First-principles data

Task: estimate the r2SCAN+rVV10 result for La7In3 [Cmmm].
Answer: volume 32 Å3/atom

Task: estimate the r2SCAN result for the point defect V(O)^{0} in Y2FeCrO6 [P21/c].
Answer: total magnetic moment difference (cell with one vacancy minus perfect cell) -2 μB

Task: estimate the the study of a defect in HSE06 (with r2SCAN's lattice and size correction) result for Fe on Zn's site in Zn2SiO4-III [Pnma].
Answer: donor level below the CBM (HSE06) 2.29 eV and HSE06 energy separation between the deepest defect level and the nearest band edge 2.29 eV

Q: What does r2SCAN+U give for beta-NiUO4?
A: The largest atom-resolved magnetic moment is 1.69 μB, the saturation magnetic polarisation Js is 0.00 T and the energy gain of the FM state over the most stable alternative spin configuration is -3 meV per magnetic atom.

Q: What does r2SCAN give for the point defect B(i) in GdScO2 [R-3m] (remark: may include the filling of a band)?
A: The single-atom boron binding energy in the host is -2.30 eV.

Task: estimate the r2SCAN+rVV10 result for Hf2BBi [P63/mmc].
Answer: volume 19 Å3/atom

Q: What does r2SCAN+rVV10 give for a neutral Mo vacancy in MoTeSe [P-3m1] (Mo-rich)?
A: The formation energy E_f is 4.6 eV.

Q: What does HSE06 give for Bi2SeS2 [Pnma]?
A: The calculated minimum direct band gap is 1.61 eV and the calculated E_gap with SO coupling is 1.14 eV.

Task: estimate the r2SCAN result for the (101) surface of Ta2Nb3B6 [Cmmm].
Answer: surface energy σ 3.1 J/m^2

Task: estimate the r2SCAN result for Nb3S4 [P63/m].
Answer: area fraction of {0001} facets in the Wulff shape 0.0 %

Q: What does HSE06 give for Y3CoO6 [R-3]?
A: The calculated band gap Eg is 4.5 eV.

Task: estimate the r2SCAN result for Gd3Ru2In4 [P-6] (remark: the magnetic order is undecided).
Answer: largest atom-resolved magnetic moment 7.14 μB, saturation magnetic polarisation Js 1.28 T, modulus of the electron spin polarization P(EF) 11 % and energy gain of the FM state over the most stable alternative spin configuration 14 meV per magnetic atom

Task: estimate the r2SCAN result for NaAlTe2 [I4/mcm].
Answer: density ρ 4.31 g/cc, decomposition energy ΔEd (compound minus competing phases) 12 meV per atom and atomization energy per atom 3.13 eV atom⁻¹

Task: estimate the r2SCAN+rVV10 result for Ba2AuBi [Fm-3m].
Answer: rigidity modulus 17 GPa and Young's modulus 45 GPa

Task: estimate the r2SCAN result for NiSb3 [Im-3].
Answer: volume 24 Å3/atom

Task: estimate the band alignment (HSE06, as a correction to r2SCAN+rVV10) result for the cubic perovskite barium titanate(1 0 0) surface (against: water) (remark: from the mean of two faces 4.0 eV apart; the crystal distorts in a learned potential).
Answer: height of the HSE06 conduction band edge above the water reduction level at pH 7 1.62 eV, band-edge overpotential for oxygen evolution χ(O₂) at pH 7 (HSE06) 0.40 eV and lower of the HSE06 driving forces for hydrogen and oxygen evolution at pH 7 0.40 eV

Task: estimate the r2SCAN+rVV10 result for tetragonal CeC2 [I4/mmm].
Answer: B0 85 GPa

Task: estimate the r2SCAN result for FeCuSn [P4/nmm].
Answer: density ρ 8.46 g/cc, decomposition energy ΔEd (compound minus competing phases) 100 meV per atom, atomization energy per atom 3.84 eV atom⁻¹ and total density of states (TDOS) at EF 0.47 per eV per atom

Q: What does r2SCAN give for the Nb2Ni3Ga(10-12) surface [P63/mmc]?
A: The work function is 4.0 eV.

Q: What does r2SCAN give for V5C2 [P-1] (no spin)?
A: The volume is 11 Å3/atom.

Task: estimate the PBEsol result for ZrTc2 [P63/mmc].
Answer: rigidity modulus 38 GPa and Young's modulus 108 GPa

Q: What does r2SCAN+rVV10 give for AgGePS [Pca21]?
A: The E_f is -0.2 eV atom⁻¹.

Q: What does PBEsol give for Ti4AgC3 [P63/mmc]?
A: The B0 is 176 GPa.

Task: estimate the RPA, on RPBE's structures result for the (011) surface of Ni3RhSi4 [Pm].
Answer: ΔE_ads of CO at the RPA level -0.59 eV